Formula	Space group	Case	Theory	Remark	Defect formation energy [eV]
Ti4MoRu3	P4/mmm	neutral Mo vacancy, 32-atom cell, from the pure elements	r²SCAN	-	1.88
ScPt9Sn2	P4/mmm	neutral missing platinum atom (site 4 of 4), 24-atom cell, from the pure elements	HSE06	doubtful: it includes the strain energy of another functional's geometry	1.52
Co2Pd3Ni3	Cm	neutral missing palladium atom (next to 2 Co, 6 Ni and 4 Pd), 24-atom cell, from the pure elements	r²SCAN	-	1.41
CoPt2Al	P4/mmm	neutral antisite aluminum on the platinum sublattice, 32-atom cell, from the pure elements	PBEsol	-	-0.41
Ti5TaIn4	P4/mmm	neutral C interstitial, 40-atom cell, from the pure elements	PET-MAD-S 1.6 (machine-learned potential)	-	-1.30
Ba2Lu2O5	Ima2	neutral interstitial lithium, 36-atom cell, from the pure elements	WC	doubtful: it includes the strain energy of another functional's geometry	1.10
Y4RuIr2	R-3m	neutral antisite yttrium on the iridium sublattice, 28-atom cell, from the pure elements	PET-OMat-S (machine-learned potential)	-	3.70
TaMoCN	P3m1	neutral antisite carbon on the nitrogen sublattice (next to 6 Ta), 32-atom cell, from the pure elements	r²SCAN	-	1.89
NiAu2Sb6	P-31m	neutral antimony self-interstitial, 27-atom cell, from the pure elements	r²SCAN	-	1.06
Ba3Mg2In7	C2/m	neutral missing indium atom (7-fold site), 36-atom cell, from the pure elements	vdW-DF2	doubtful: it includes the strain energy of another functional's geometry	0.28
HfSnO4	Pmmm	neutral missing hafnium atom (site 2 of 2), 24-atom cell, from the pure elements	HSE06	doubtful: it includes the strain energy of another functional's geometry	19.53
AgCu3In	P-1	neutral missing indium atom, 30-atom cell, from the pure elements	HSE06	doubtful: it includes the strain energy of another functional's geometry	1.30